TiSi2O6 (C222) / r2SCAN / D_calc: 2.364 g/cm³ / mean NN distance: 1.636 Å / lattice parameter a: 5.134 Å / b-axis length: 9.416 Å / unit-cell parameter c: 5.812 Å / average distance from the Ti site to its 4 nearest neighbors: 1.804 Å